Computed values

crystal	space group	system	theory	result
CsAs<sub>4</sub>O<sub>6</sub>Cl	P6/mmm	-	DFT-r2SCAN	minimum vertical gap E<sub>g</sub>,dir of the model's initial r²SCAN bands 4.10 eV
Lu<sub>4</sub>O<sub>4</sub>NCl	P-3m1	-	DFT-PBE	total magnetic moment per atom 0.0 Bohr magnetons per atom
InTa<sub>5</sub>	P4/mmm	-	DFT-PBE	atomic volume 19 Å³ per atom
BeNaN	Cmce	-	DFT-r2SCAN	calculated density 2.36 g/cc; ΔE vs. competing phases -50 meV/atom; cohesive energy of the solid 3.97 eV per atom
Cr<sub>2</sub>Mn<sub>2</sub>KO<sub>8</sub>	Cm	-	DFT-r2SCAN	atomic volume 11 Å³ per atom
Sn<sub>3</sub>Au<sub>5</sub>Gd<sub>4</sub>	P-43m	-	DFT-r2SCAN	atomic volume 25 Å³ per atom
K2WO3S	C2/m	-	DFT-r2SCAN	atomic volume 21 Å³ per atom
VPSe<sub>3</sub> (vanadium phosphorus triselenide)	R-3	transition: Néel	r2SCAN+rVV10 fit to orders, mean field	Néel temperature in the mean-field approximation from a fit to the energies of magnetic configurations 753 K
Al1 F3 He1	Pm-3m	gap: HSE06, wavelength: 157, thickness: 500	r2SCAN+rVV10 with independent particles and HSE06's gap, at long wavelengths	static refractive index in the independent-particle approximation 1.36; static birefringence Δn (IPA) 0.000
BaTl<sub>4</sub>Te<sub>3</sub>	I4/mcm	-	DFT-HSE06	calculated E<sub>g</sub> 0.7 eV
tetragonal LiYO2	I41/amd	-	DFT-HSE06	formation energy -3.0 eV per atom
VIr3	Pm-3m	-	DFT-PBE	bulk modulus B<sub>0</sub> 322 GPa
NiY<sub>3</sub>	Pnma	-	DFT-PBE	calculated density 5.11 g/cc; ΔE vs. competing phases -18 meV/atom; cohesive energy of the solid 4.58 eV per atom; N(E<sub>F</sub>) 1.08 per eV per atom
CaLiF<sub>3</sub>	R3c	-	PBE0	formation energy -3.6 eV per atom
BaFe2Se4	I4/m	-	r2SCAN linear response	width of the magnon spectrum calculated by linear response 227 meV; θ<sub>CW</sub> (linear response) -2092 K; magnon velocity from linear response 101.3 km/s
BiRaO<sub>3</sub>	Pm-3m	-	DFT-r2SCAN	total magnetic moment per atom 0.0 Bohr magnetons per atom